Computed values

Q: What does PBEsol give for Ag$_{4}$Ac$_{4}$O$_{4}$SeS$_{3}$ in I4mm, #107?
A: The electron effective mass m* is 0.21 mₑ.

Task: estimate the r²SCAN+rVV10 result for copper(II) hexafluorozirconate in C2/m, #12 (remark: doubtful).
Answer: electron effective mass m* 1.63 mₑ

Q: What does HISS give for ZnCaSrN$_{2}$ in I4mm, #107 (remark: doubtful)?
A: The electron effective mass m* is 1.28 mₑ.

Task: estimate the PBEsol result for SnTi$_{3}$Zr$_{4}$O$_{16}$ in Pmm2, #25 (remark: doubtful).
Answer: electron effective mass m* 1.01 mₑ